r²SCAN with HSE06's shift gives amorphous Si53Mg47 oxynitride with 41% N (remark: a learned potential made the glass) a calculated optical band gap E_g from the Tauc plot of 4.85 eV and a real part of the refractive index at 633 nm of 1.774.
r²SCAN with HSE06's shift gives amorphous La51Al49 oxynitride with 12% N (remark: a learned potential made the glass) a calculated optical band gap E_g from the Tauc plot of 4.36 eV and a real part of the refractive index at 633 nm of 1.969.
r²SCAN with HSE06's shift predicts that melt-quenched amorphous tin gallium oxide (Sn₀.₅₁Ga₀.₄₉O₁.₇₅₅) (remark: a learned potential made the glass) has a calculated optical band gap E_g from the Tauc plot of 2.44 eV and a real part of the refractive index at 633 nm of 2.013.
r²SCAN with HSE06's shift gives melt-quenched amorphous zirconium aluminum niobium tantalum oxide (Zr₀.₆Al₀.₁₈Nb₀.₁₃Ta₀.₀₉O₂.₀₂) (remark: a learned potential made the glass) a calculated optical band gap E_g from the Tauc plot of 4.53 eV and a real part of the refractive index at 633 nm of 2.135.
r²SCAN with HSE06's shift predicts that melt-quenched amorphous hafnium tantalum oxide (Hf₀.₇Ta₀.₃O₂.₁₅) (remark: a learned potential made the glass) has a calculated optical band gap E_g from the Tauc plot of 4.90 eV and a real part of the refractive index at 633 nm of 2.085.
r²SCAN with HSE06's shift predicts that amorphous Ta70Si30 oxide (remark: a learned potential made the glass) has a calculated optical band gap E_g from the Tauc plot of 4.93 eV and a real part of the refractive index at 633 nm of 1.929.
r²SCAN with HSE06's shift gives melt-quenched amorphous S-Sb-As-Ge (31 at.% Sb, 18 at.% As and 10 at.% Ge, balance S) (remark: a learned potential made the glass; this method failed a lab check: Tauc gap, between like materials) a calculated optical band gap E_g from the Tauc plot of 0.983 eV.
r²SCAN with HSE06's shift gives melt-quenched amorphous lanthanum hafnium magnesium oxide (La₀.₃₆Hf₀.₃₄Mg₀.₃O₁.₅₂) (remark: a learned potential made the glass) a calculated optical band gap E_g from the Tauc plot of 5.43 eV and a real part of the refractive index at 633 nm of 1.990.
r²SCAN with HSE06's shift predicts that melt-quenched amorphous SiYCaON (30.4 at.% Si, 7.1 at.% Y, 2 at.% Ca, 34.5 at.% O and 26 at.% N) (remark: a learned potential made the glass) has a calculated optical band gap E_g from the Tauc plot of 4.73 eV and a real part of the refractive index at 633 nm of 1.815.
r²SCAN with HSE06's shift predicts that melt-quenched amorphous Ti-Si-O (cation ratio Ti:Si = 72:28) (remark: a learned potential made the glass) has a calculated optical band gap E_g from the Tauc plot of 4.26 eV and a real part of the refractive index at 633 nm of 2.082.
r²SCAN with HSE06's shift gives amorphous Sn64Si21Zn15 oxide (remark: a learned potential made the glass) a calculated optical band gap E_g from the Tauc plot of 2.77 eV and a real part of the refractive index at 633 nm of 1.932.
r²SCAN with HSE06's shift predicts that melt-quenched amorphous strontium aluminum hafnium oxide (Sr₀.₄₇Al₀.₃₄Hf₀.₁₉O₁.₃₆) (remark: a learned potential made the glass) has a calculated optical band gap E_g from the Tauc plot of 5.09 eV and a real part of the refractive index at 633 nm of 1.790.
r²SCAN with HSE06's shift predicts that melt-quenched amorphous tin zinc tungsten gallium oxide (Sn₀.₄₅Zn₀.₂₆W₀.₁₈Ga₀.₁₁O₁.₈₆₅) (remark: a learned potential made the glass) has a calculated optical band gap E_g from the Tauc plot of 3.28 eV and a real part of the refractive index at 633 nm of 2.042.
r²SCAN with HSE06's shift gives melt-quenched amorphous Zr-Si-O (cation ratio Zr:Si = 74:26) (remark: a learned potential made the glass) a calculated optical band gap E_g from the Tauc plot of 5.30 eV and a real part of the refractive index at 633 nm of 2.006.
r²SCAN with HSE06's shift gives melt-quenched amorphous silicon titanium sodium oxide (Si₀.₇₁Ti₀.₁₇Na₀.₁₂O₁.₈₂) (remark: a learned potential made the glass) a calculated optical band gap E_g from the Tauc plot of 4.85 eV and a real part of the refractive index at 633 nm of 1.585.
r²SCAN with HSE06's shift predicts that amorphous Sn53Ge25Si13Zn9 oxide (remark: a learned potential made the glass) has a calculated optical band gap E_g from the Tauc plot of 2.89 eV and a real part of the refractive index at 633 nm of 1.891.
r²SCAN with HSE06's shift predicts that amorphous Si58B23P19 oxide (remark: a learned potential made the glass) has a calculated optical band gap E_g from the Tauc plot of 7.87 eV and a real part of the refractive index at 633 nm of 1.465.
r²SCAN with HSE06's shift predicts that melt-quenched amorphous hafnium magnesium oxide (Hf₀.₇₇Mg₀.₂₃O₁.₇₇) (remark: a learned potential made the glass) has a calculated optical band gap E_g from the Tauc plot of 5.63 eV and a real part of the refractive index at 633 nm of 2.028.
r²SCAN with HSE06's shift predicts that melt-quenched amorphous ZrSiLaON (19.8 at.% Zr, 13.3 at.% Si, 2.9 at.% La, 50.5 at.% O and 13.4 at.% N) (remark: a learned potential made the glass) has a calculated optical band gap E_g from the Tauc plot of 3.98 eV and a real part of the refractive index at 633 nm of 2.084.
r²SCAN with HSE06's shift gives amorphous Ge29Si13Te42Se16 (remark: a learned potential made the glass; this method failed a lab check: Tauc gap, between like materials) a calculated optical band gap E_g from the Tauc plot of 0.820 eV.
r²SCAN with HSE06's shift gives melt-quenched amorphous tantalum titanium niobium oxide (Ta₀.₇₇Ti₀.₁₆Nb₀.₀₇O₂.₄₂) (remark: a learned potential made the glass) a calculated optical band gap E_g from the Tauc plot of 4.46 eV and a real part of the refractive index at 633 nm of 2.171.
r²SCAN with HSE06's shift predicts that amorphous Hf88Zr7Si5 oxide (remark: a learned potential made the glass) has a calculated optical band gap E_g from the Tauc plot of 5.48 eV and a real part of the refractive index at 633 nm of 2.070.
r²SCAN with HSE06's shift gives amorphous Hf89Al11 oxynitride with 25% N (remark: a learned potential made the glass) a calculated optical band gap E_g from the Tauc plot of 3.95 eV and a real part of the refractive index at 633 nm of 2.261.
r²SCAN with HSE06's shift gives melt-quenched amorphous S-Ge-As (34 at.% Ge and 23 at.% As, balance S) (remark: a learned potential made the glass; this method failed a lab check: Tauc gap, between like materials) a calculated optical band gap E_g from the Tauc plot of 1.18 eV.
r²SCAN with HSE06's shift predicts that melt-quenched amorphous tin aluminum indium silicon oxide (Sn₀.₃₉Al₀.₂₄In₀.₁₉Si₀.₁₈O₁.₇₈₅) (remark: a learned potential made the glass) has a calculated optical band gap E_g from the Tauc plot of 3.15 eV and a real part of the refractive index at 633 nm of 1.868.
r²SCAN with HSE06's shift gives melt-quenched amorphous LaSiON (36.2 at.% La, 4.9 at.% Si, 48.3 at.% O and 10.6 at.% N) (remark: a learned potential made the glass) a calculated optical band gap E_g from the Tauc plot of 3.28 eV and a real part of the refractive index at 633 nm of 2.162.
r²SCAN with HSE06's shift predicts that amorphous Al54Y36Sr10 oxynitride with 20% N (remark: a learned potential made the glass) has a calculated optical band gap E_g from the Tauc plot of 4.34 eV and a real part of the refractive index at 633 nm of 1.903.
r²SCAN with HSE06's shift predicts that melt-quenched amorphous SiBCaON (23.5 at.% Si, 8.5 at.% B, 8.5 at.% Ca, 42.3 at.% O and 17.3 at.% N) (remark: a learned potential made the glass) has a calculated optical band gap E_g from the Tauc plot of 5.64 eV and a real part of the refractive index at 633 nm of 1.692.
r²SCAN with HSE06's shift predicts that non-crystalline silicon germanium calcium oxide (Ge/(Si+Ge+Ca) = 0.1, Ca/(Si+Ge+Ca) = 0.08) (remark: a learned potential made the glass) has a calculated optical band gap E_g from the Tauc plot of 6.31 eV and a real part of the refractive index at 633 nm of 1.502.
r²SCAN with HSE06's shift gives melt-quenched amorphous Hf-Ti-Si-O (cation ratio Hf:Ti:Si = 56:31:13) (remark: a learned potential made the glass) a calculated optical band gap E_g from the Tauc plot of 4.39 eV and a real part of the refractive index at 633 nm of 2.093.
r²SCAN with HSE06's shift predicts that amorphous Zr77Hf14Ta9 oxide (remark: a learned potential made the glass) has a calculated optical band gap E_g from the Tauc plot of 4.99 eV and a real part of the refractive index at 633 nm of 2.190.
r²SCAN with HSE06's shift predicts that melt-quenched amorphous HfLaAlON (26.6 at.% Hf, 8.7 at.% La, 4.4 at.% Al, 35 at.% O and 25.3 at.% N) (remark: a learned potential made the glass) has a calculated optical band gap E_g from the Tauc plot of 3.30 eV and a real part of the refractive index at 633 nm of 2.325.